Compound  Case  Functional  Defect formation energy at mid-gap [eV]
orthorhombic perovskite calcium zirconium oxide  Ca_i defect, in the growth that favours it most  r2SCAN with HSE06 band edges  0.98